Computed values

compound  symmetry  system  method  remark  result
monoclinic HfO2  -  interstitial Mo, net spin 1 μB at charge +3 and 2 μB at charge +2, in a metastable form at charge +2  r2SCAN + one-dimensional multiphonon theory with HSE06 coupling  a lower electronic state was found; the host also self-traps holes; the repulsion is overstated; such values missed their lab check badly, and real capture can be far faster  direct multiphonon hole capture cross-section at room temperature, charge state +2 1.3e-24 cm²
NbN  Fm-3m, cubic  in shear on (001) along [110], other stresses relaxed  PBEsol  not checked against measurements; in r2SCAN the structure is unstable, or nearly so, even before it's strained; another distortion may set in much earlier; earlier instabilities weren't tested  engineering shear strain at peak shear stress 42 %
low-density amorphous structure of InGaZnO4 at 4.75 grams per cubic centimetre  -  In atom (bonded to 4 O and 1 H; to 4 O without the defect; 1.98 Å from the defect) at an O vacancy holding two H (charge +2; as one H on metal and a hydroxyl; the missing O was bonded to 2 In and 1 Ga; nearest metals Ga at 1.7 Å, In at 2.0 Å, In at 2.3 Å, In at 3.6 Å and Zn at 4.6 Å)  LAK on r2SCAN geometries  such values missed their lab check, which had only other elements; a learned potential made the glass  ¹¹⁵In quadrupolar coupling constant C_Q 177 MHz
rhombohedral MoS2  -  Hf replacing Mo  r2SCAN+rVV10 with HSE06 band edges  such peaks were too low in GaN  PL peak position for radiative hole capture by the -2 charge state 0.71 eV
4-atom copper nucleus on the clean AlN(10-10) surface  -  lowest form found, unreacted with the surface  rev-vdW-DF2  the same calculation in r2SCAN+rVV10 missed its lab check; the flat form isn't level  −E_form per atom of the adsorbed cluster, relative to isolated adatoms (positive = stable) 0.63 eV; dissociation energy for loss of one atom as an isolated adatom 0.75 eV; ΔE per atom relative to bulk metal 0.83 eV; E_bind per atom, free-atom reference (positive = stable) 2.77 eV; fragmentation energy into adsorbed clusters of 2 and 2 atoms 0.54 eV
SiO2 on Si(110) (model 2)  -  O atom (bonded to 2 Si at 1.60 to 1.62 Å with an angle of 138°; 4.1 Å into the amorphous SiO2 from the interface) in a stack  PBEsol ΔSCF on HSE06 geometries  atoms' shifts narrowly missed their lab check; one small model of the interface  O 1s XPS peak shift towards higher binding energy from the average position inside the amorphous SiO2 -0.14 eV; initial-state contribution to the O 1s core-level shift relative to the mean line inside the amorphous SiO2 -0.06 eV; final-state contribution to the O 1s core-level shift relative to the mean line inside the amorphous SiO2 -0.08 eV
decomposition of chemisorbed or physisorbed CH3N to surface-bound CH2N and H on Al/Ni-terminated NiAl(110)  -  -  r2SCAN+rVV10//rev-vdW-DF2  not checked against measurements  reaction energy for separately adsorbed reactants and products 0.24 eV
beta-Si3N4  P6_3/m, hexagonal  P replacing Si complexed with P replacing Si, in its lowest form at each charge  DD-r2SCAN  not checked against measurements  V_rel (q = 0) -1.6 Å³; biaxial strain coefficient of the formation energy, (001) plane, tensile strain positive, charge state q = 0 -91 meV/%; dE_f/dε for uniaxial stress ∥ [100] (ε > 0 in tension, q = 0, min. over orientations) -58 meV/%; highest slope of formation energy vs. tensile strain among defect orientations, uniaxial stress along [100], charge 0 17 meV/%
zinc-blende AlP  F-43m  Cr on Al's site  r2SCAN  -  nearest-neighbour distance dNN of Cr (neighbour: P), charge +1 2.33 Å; Cr dopant offset from the lattice site at q = +1 0.05 Å; nearest-neighbour distance dNN of Cr (neighbour: P), charge 0 2.37 Å; Cr dopant offset from the lattice site at q = 0 0.07 Å; nearest-neighbour distance dNN of Cr (neighbour: P), charge -1 2.39 Å; Cr dopant offset from the lattice site at q = -1 0.01 Å
a single Ir adatom on bare NiSi(010), in the setting Pnma, whose b is the shortest axis  -  -  transition-state theory on rev-vdW-DF2 with r2SCAN+rVV10's prefactor  the same calculation in r2SCAN+rVV10 missed its lab check on barriers; the adatom is metastable, as it's lower once it enters or rearranges the surface; probably depends on the cell's size; the thin slab distorts; the surface is metastable, as it has a lower form  single-path hopping rate in the second most favourable direction at 25 °C 5.6e-36 s⁻¹; single-path hopping rate in the second most favourable direction at 100 °C 2.3e-26 s⁻¹; single-path hopping rate in the second most favourable direction at 250 °C 2.1e-15 s⁻¹; single-path hopping rate in the second most favourable direction at 400 °C 2.6e-09 s⁻¹
clean (110) facet of Mo  -  MoCl5 adsorbed on a full inhibitor layer of acetylacetone (enol) (bound by Hacac → C5H7O2* + ½ H2; 3.3 per nm²), 1.54 nm² cell  optB88-vdW//r2SCAN+rVV10  not checked against measurements; the adsorbed precursor is ionized, so this holds only at about one per cell  energy of molecular adsorption, with negative values meaning bound -1.70 eV
CH2CHCCHCHCHC on Rh(111)  -  -  r2SCAN+rVV10//rev-vdW-DF2  the same calculation in rev-vdW-DF2 missed its lab check; the slab's lower magnetic state isn't used  E_form using CH4 gas and H2 gas as references 6.36 eV
hydroxylated anatase TiO2(001), with 4.7 terminal OH per nm², after adsorbing 3.1 HF per nm²  -  1.28 nm² cell  HSE06//r2SCAN+rVV10  -  slab VBM vs. vacuum -8.45 eV; absolute conduction band edge energy of the slab (vacuum scale) -4.66 eV
CH3N(CH3)CH2CN(CH3)CH3 adsorbed on Co(0001)  -  -  rev-vdW-DF2  -  shortest N-Co distance (adsorbate N, surface Co) 2.06 Å; shortest C-Co distance (adsorbate C, surface Co) 1.95 Å; r_max(C–N), adsorbate-internal bonds 1.49 Å; r(C–C) within the adsorbate 1.53 Å
AlCl2 + NCO dissociation channel of the isolated AlCl2(NCO) molecule  -  -  CCSD(T)//ωB97X-D3(BJ)  not checked against measurements  bond dissociation energy at 0 K 5.22 eV
Si-O bond-breaking step for hydridosilsesquioxane (cluster model SiH3-OSiH3) reacting with the HF/H3O⁺ pair in water  -  3 further explicit waters, etchant at 1 mol/L, its parts already together, associative path  DLPNO-CCSD(T)/CBS//B3LYP-D4 plus ωB97M-V/SMD solvation  this method missed its lab check  effective activation Gibbs energy at 25 °C (maximum rise above the lowest preceding minimum, reactants included) 62.2 kJ mol⁻¹; log10 k (Eyring, per bond, k in s⁻¹, 25 °C, 1 M preassociated etchant) 1.9
MoO2Cl2 adsorbed on the clean Pd(111) surface  -  coverage 0.95 per nm², intact  vdW-DF2  at best metastable, as a reacted form is lower in r2SCAN+rVV10  shortest adsorbate–surface Mo–Pd distance 2.69 Å
scission of a ring bond in cyclo[C(CHC)CCCHCH]*, yielding CCHCHC(C)CHC*, on Ru(0001)  -  -  rev-vdW-DF2  this method missed its lab check  forward activation barrier from the adsorbed reactant 0.46 eV
the gas-phase dissociative electron attachment e⁻ + AsH2(NEt2) → AsH2 + NEt2⁻  -  -  CCSD(T)//ωB97X-D3(BJ)  not checked against measurements  thermodynamic threshold (T = 0 K) 1.51 eV
bare C54-TiSi2(001) vs. a-SiO2 (4.1 OH/nm²)  -  initial uptake of MoCl5 after the inhibitor butanal (100 Pa; a layer with a one-molecule gap in each cell wherever it stays), precursor at 10 Pa  transition-state theory on rev-vdW-DF2//r2SCAN+rVV10 (no better than guessing on published processes)  this method missed its lab check on sticking probabilities; first steps on ideal surfaces, not a film's selectivity; one patch of a glass that a learned potential made; the slab has a lower form; this approach missed its lab check on selectivity  decimal log of the ratio of uptake rates on TiSi2(001) and on SiO2 at 250 °C 2.0
third transition state in the aqueous cleavage of the Ge-O bond of GeF3-OSiH3 (a cluster model of SiGe's oxide) by water  -  3 further explicit waters, in pure water, associative path; at this point: 2 H transfers  ωB97M-V/SMD//B3LYP-D4  -  Wiberg bond index (WBI) for the Ge-O bond to the departing group 0.49; IAO-derived charge of the germanium center 1.81 e; leaving O atom charge (IAO) -0.91 e
tetragonal P42/nmc ZrO2 with Mn substituting 3.12% of the cation sites and charge-compensating vacancies on 1.56% of the O sites  -  stress-free, one quasi-random Zr31MnO63 cell  LDA  the same calculation in r2SCAN+rVV10 missed its lab check  direction-averaged clamped-strain static permittivity 39.6; lowest principal static dielectric constant at constant strain 21.3; second-largest principal static permittivity at constant strain 48.8; largest eigenvalue of the static dielectric tensor at fixed strain 48.9
4H-SiC  P6_3mc, hexagonal  Ba replacing Si, 4H polytype, quasi-cubic (k) Si site, charge -2, no free-carrier scattering, 1e20 defects/cm³  HSE06 (partly with r2SCAN force constants) + T-matrix and Boltzmann transport  the same calculation in r2SCAN missed its lab check on dopants that give free carriers; the defect's scattering is probably a little low; from a small supercell, whose images affect the defect strongly  in-plane (⊥ c) lattice thermal conductivity at room temperature 133 W/m-K; lattice thermal conductivity along the c axis at room temperature 119 W/m-K
aqueous Si–N hydrolysis of the Si(NH2)2(OH)-N(SiH3)2 cluster model of SiN_x with water as the attacking species  -  3 further explicit waters, in pure water, associative path  ωB97M-V/C-PCM//B3LYP-D4  this method missed its lab check  reactant-complex free energy at 25 °C, referenced to the free reactants 15.5 kJ mol⁻¹; Gibbs energy change at 25 °C on going from the separated reactants to transition state 1 (Si-O formation accompanied by 2 H transfers) 65.9 kJ mol⁻¹; free energy of the adduct intermediate relative to the isolated reactants at 25 °C 11.0 kJ mol⁻¹; G(TS2) − ΣG(isolated reactants) for Si–N bond breaking with 2 H transfers at 25 °C 59.9 kJ mol⁻¹; Gibbs free energy of the product complex relative to the separated reactants at 25 °C -24.5 kJ mol⁻¹
hydroxylated α-cristobalite SiO2(101) with 4.9 single silanols per nm²  -  reaction O-Hf(MeCp)2(OMe)* + O3 → O-Hf(MeCp)(OMe)(MeCpO3)* (oxidant's insertion; following O-H* + Hf(MeCp)2Me(OMe) → O-Hf(MeCp)2(OMe)* + CH4; the grafted Hf is bonded to one O of the surface), 1.63 nm² cell  transition-state theory on RPBE//r2SCAN+rVV10  not checked against measurements; one determinant describes ozone poorly  log10 of the number of barrier crossings per second per free site from the gas at 1 Torr, 100 °C 1.0; log10 of the number of barrier crossings per second per free site from the gas at 1 Torr, 200 °C 0.9; log10 of the number of barrier crossings per second per free site from the gas at 1 Torr, 300 °C 0.9; log10 of the number of barrier crossings per second per free site from the gas at 1 Torr, 400 °C 0.9
chlorine-passivated (2×1) reconstruction of the silicon (001) surface, outside the reaction site  -  reaction Si2H6(g) → Si2H5* + H* (dissociative adsorption) at the two atoms of one dimer (bare Si and bare Si), 2.36 nm² cell  HSE06-D3(BJ)//r2SCAN+rVV10 with a ωB97M-V cluster correction  r2SCAN+rVV10 missed its lab check on barriers  activation energy from the adsorbed state 0.35 eV; ETS − E(separated reactants) -0.44 eV; activation energy of the reverse reaction 2.08 eV
Ru_W–V_S complex in free-standing monolayer 2H-WS2  -  -  HSE06  -  stable charge state at midgap Fermi level 0.00 e; q_max (stable charge states) 1 e; most negative stable charge state -1 e
substitutional W at the Al site 5.5 Å below the Al-terminated γ-TiAl(110) surface  -  indices of the four-atom cell  rev-vdW-DF2  -  height h of W above the top atoms of the bare surface -5.53 Å; W displacement from the ideal lattice site 0.01 Å; nearest-neighbor W–Ti distance 2.76 Å; nearest-neighbor W–Al distance 2.81 Å; Bader charge of the tungsten atom -1.96 e; max. host atom displacement 0.08 Å
the first intermediate in the aqueous cleavage of the Si-Sn bond of SiH2(OH)-SnH3 (a cluster model of SiGeSn) by OH⁻  -  3 further explicit waters, etchant at 1 mol/L, associative path; at this point: adduct  ωB97M-V/SMD//B3LYP-D4  -  Wiberg bond index (WBI) for the Si-Sn bond to the departing group 0.88; IAO-derived charge of the silicon center 0.89 e; leaving Sn atom charge (IAO) 0.32 e
gas-phase reaction CH2CHI → CH2CH + I  -  -  rev-vdW-DF2//PBE0-D3(BJ)  -  reaction enthalpy ΔrH at T = 298 K 271.6 kJ mol⁻¹
tetragonal P42/nmc ZrO2 with Ca substituting 3.12% of the cation sites and charge-compensating vacancies on 1.56% of the O sites  -  clamped to the polar phase's (111) plane at +1% biaxial strain, in its own lowest orientation, one quasi-random Zr31CaO63 cell  HSE06 on r2SCAN+rVV10 geometries  not checked against measurements  top of the occupied states relative to that of the polar orthorhombic Pca2_1 film, anion-aligned -0.11 eV; ΔE_CBM vs polar Pca21 film (anion alignment) 0.36 eV
beta-MoGe2  I4/mmm, tetragonal  r2SCAN structure  r2SCAN + SOC  -  average carrier speed at the Fermi level 5.38 ×10⁵ m/s